Simulation summary

AlGa$_{2}$N$_{3}$ [P3m1] ((0001) biaxial strain, ε = +3%) was studied in PBE, where its electron effective mass equals 0.17 m_e.
Within PBEsol, antifluorite dirubidium sulfide is found to have an electron effective mass of 0.33 m_e.
Within r2SCAN, HfSiC$_{2}$ [R3m] (ε_[0001] = -2%, uniaxial) (remark: doubtful) is found to have an electron effective mass of 0.51 m_e.
antifluorite dilithium selenide [Fm$\bar{3}$m] ((001) biaxial strain, ε = +1.5%) was studied in GLLB-SC, where its electron effective mass equals 0.40 m_e.
B4 magnesium selenide ((0001) biaxial strain, ε = +1%) was studied in GLLB-SC, where its electron effective mass equals 0.24 m_e.
delafossite LaCuO2 [R-3m] was studied in PBEsol, where its electron effective mass equals 0.74 m_e.
AlInP$_{2}$ [P3m1] ((0001)-plane biaxial strain: +1.6%, cell clamped out of plane) was studied in PBEsol, where its electron effective mass equals 0.19 m_e.
Within RPBE, zinc-blende boron nitride ((111) biaxial strain, ε = -1%) is found to have an electron effective mass of 0.39 m_e.
ZnCdS$_{2}$ [P$\bar{4}$m2] was studied in r2SCAN, where its electron effective mass equals 0.17 m_e.
Within PBEsol, cubic BaCl2 [Fm-3m] (at 2 GPa) is found to have an electron effective mass of 0.85 m_e.
As measured, unstrained SnO2 (P42/mnm) has an electron mass of 0.3 m_e (density-of-states). Within PBEsol, rutile SnO2 [P42/mnm] (+1.5% biaxial strain in the (001) plane) is found to have an electron effective mass of 0.17 m_e.
hexagonal delafossite CuScO$_{2}$ was studied in PBEsol, where its electron effective mass equals 1.01 m_e.
tetragonal PbTiO3 [P4mm] (at 10 GPa) was studied in LDA (remark: doubtful), where its electron effective mass equals 0.61 m_e.
Within LDA, InGaAlP3 [P3m1] (+2.4% uniaxial strain along [0001]) is found to have an electron effective mass of 0.11 m_e.
CdCaC$_{2}$O$_{6}$ [R$\bar{3}$] was studied in PBEsol, where its electron effective mass equals 0.85 m_e.
Within PBE, lithium zirconium nitride [P$\bar{3}$m1] ((0001) biaxial strain, ε = +1.6%) is found to have an electron effective mass of 0.81 m_e.
Within PBE+SOC, cubic mercury difluoride (pressurized to 3 GPa) is found to have an electron effective mass of 0.28 m_e.
ZnBeS$_{2}$ [P3m1] (ε_[0001] = +3%, uniaxial) was studied in LDA (VWN) (remark: doubtful), where its electron effective mass equals 0.24 m_e.
Experimentally, SiO2 (amorphous) has an electron mass of 0.5 m_e (film, tunnelling effective mass, thermally grown thin oxide, Fowler-Nordheim tunnelling). Within TASK, stishovite (SiO2) [P42/mnm] (at 4 GPa) is found to have an electron effective mass of 0.47 m_e.
Within r2SCAN, WMoCa$_{2}$O$_{8}$ [I$\bar{4}$] (remark: doubtful) is found to have an electron effective mass of 4.47 m_e.
Within PBEsol, MgGeO$_{2}$ [R$\bar{3}$m] (cell parameters taken from MgGeN$_{2}$) is found to have an electron effective mass of 0.48 m_e.
Within PBE+SOC, cubic Na3Sb [Fm-3m] is found to have an electron effective mass of 0.05 m_e.
Within PBE+D3(BJ), hexagonal trilithium antimonide is found to have an electron effective mass of 0.26 m_e.
LiYS2 [R-3m] was studied in PBEsol, where its electron effective mass equals 0.43 m_e.